DFT results

Compound; Space group; Case; Functional; Remark; Result
clean ruthenium (0001) surface; -; "bis(ethylcyclopentadienyl)ruthenium adsorbed on a full inhibitor layer of butanethiol (bound by BuSH → C4H9S* + ½ H2; 5.7 per nm²), less one molecule per cell,, 1.57 nm² surface unit cell"; r2SCAN+rVV10; not checked against measurements; molecular adsorption energy (negative if bound) -0.68 eV
diamond cubic Si; Fd-3m; N on Si's site next to S on Si's site, charge 0, C3v symmetry, atom: the defect's N, with 3 Si as neighbours; DFT (r2SCAN); -; "largest wavenumber from the one-atom partial Hessian (rest of the lattice frozen) 609 cm-1; ν̃_E (intermediate-stiffness axis, all other atoms fixed) 609 cm-1; lowest principal Einstein frequency of the atom with the rest of the lattice held fixed 346 cm-1"
adsorbed HCOOH on TMS-capped α-cristobalite SiO2(101), 2.4 O-TMS/nm² and 2.4 OH/nm²; -; coverage 0.61 per nm², reacted: C2H5O2 (with CH3 from the surface, on Si); rev-vdW-DF2//r2SCAN+rVV10; "not checked against measurements; one of several forms of this termination; other products may be lower"; reactive adsorption energy relative to the gas-phase molecule (negative = exothermic) -1.37 eV
monoclinic GaInO4Zn; P2/m; W-Li pair (W_In–Li_Zn), Ga and Zn arranged in rows, +2 charge state, 6-fold oxygen-coordinated In site, bond lengths 2.15 to 2.21 Å; DFT (r2SCAN); -; "atoms-in-molecules (AIM) charge of one oxygen atom 0.9 Å from the defect's center -1.14 e; atoms-in-molecules (AIM) charge of one oxygen atom 2.0 Å from the defect's center -1.31 e; average Bader charge of 2 O atoms 2.4 Å from the defect center -1.26 e; atoms-in-molecules (AIM) charge of one oxygen atom 2.8 Å from the defect's center -1.32 e; Bader charge of one O atom 3.1 Å from the defect center (lower value of the 2 types at that distance) -1.32 e; O Bader charge averaged over 2 atoms of the type with the higher signed value among 2 types 3.1 Å from the defect center -1.21 e"
adsorbed H2 on Mo(110); -; -; r2SCAN+rVV10//rev-vdW-DF2; the same calculation in rev-vdW-DF2 missed its lab check on binding energies; "G_ads (harmonic), 10 Pa, 200 °C 0.45 eV; G_ads (harmonic), 10 Pa, 300 °C 0.64 eV; G_ads (harmonic), 10 Pa, 400 °C 0.83 eV"
HF/a-HfO2 with 6.7 surface OH groups per nm²; -; coverage 0.84 per nm², reacted: split into F (on Hf) and H (on O), 1 F-H bond opened; r2SCAN+rVV10; "not checked against measurements; one small patch, and a learned potential made the glass; other products may be lower"; reactive adsorption energy relative to the gas-phase molecule (negative = exothermic) -1.55 eV
gas-phase reaction TiCl4 + H2S → TiCl3(SH) + HCl; -; -; transition-state theory on CCSD(T)//PBE0-D3(BJ); "not checked against measurements; the barrier from the reactants' complex may be much higher"; "log10 of the pseudo-first-order rate coefficient (s⁻¹) at 200 °C under 100 Pa of the co-reactant -7.1; log10 of the pseudo-first-order rate coefficient (s⁻¹) at 300 °C under 100 Pa of the co-reactant -5.3; log10 of the pseudo-first-order rate coefficient (s⁻¹) at 400 °C under 100 Pa of the co-reactant -3.9"
the reaction cyclo[CH(SiI)CHCHCHCH]* → (Cp)* + SiI* on Si-terminated C54-TiSi2(111); -; -; harmonic transition-state theory on RPBE//rev-vdW-DF2; -; "log10 of the forward rate constant in s⁻¹ at 200 °C 6.5; log10 of the forward rate constant in s⁻¹ at 300 °C 7.6; log10 of the forward rate constant in s⁻¹ at 400 °C 8.3"
amorphous InGaZnO_x (In/Ga/Zn molar ratio 4/2/3); -; "O vacancy (charge +1; the missing O was bonded to 2 In and 2 Zn; nearest metals In at 1.9 Å, Zn at 2.2 Å, In at 2.3 Å, Zn at 2.6 Å and In at 3.4 Å)"; hybrid DFT (HSE06); "not checked against measurements; a learned potential made the glass"; E(q) − [E(q+1) + E(q−1)]/2 (positive means charge state q is never stable) 0.41 eV
beta-N4Si3; -; C dopant on a Si site (C_Si), charge +1, Cs symmetry, local vibrational mode: the 2nd highest of 2; DFT (r2SCAN); -; "vibrational frequency in the harmonic approximation 1199 cm-1; harmonic wavenumber ν̃ with the defect's carbon-12 atom replaced by carbon-13 1172 cm-1"
free-standing (001) slab of monoclinic (P21/c) ZrO2 with 8 cation layers; -; adsorbate-free; one-shot HSE06 on r2SCAN+rVV10 orbitals and geometries; "not checked against measurements; the k-mesh can miss a band edge"; "VBM depth below the mean vacuum level of the two faces 8.08 eV; EA (average of both surfaces) 2.93 eV; calculated bandgap (counting any surface states) 5.15 eV"
IrO2⁻ + F dissociation channel of electron attachment to an isolated IrO2F molecule; -; -; ωB97M-V//ωB97X-D3(BJ); not checked against measurements; thermochemical reaction threshold ΔE(0 K) 0.44 eV